{"formula": "Pd2S3", "sg": "Pmmn", "xc": "r2SCAN+rVV10 shifted to the HSE06 gap", "refractive index in the long-wavelength limit": 3.12, "high-frequency dielectric constant": 9.74, "refractive index at 589 nm": 4.32, "double refraction at long wavelengths": 0.530, "refractive-index anisotropy at 589 nm": 1.751, "direct absorption edge (α = 1 μm⁻¹) [eV]": 1.91}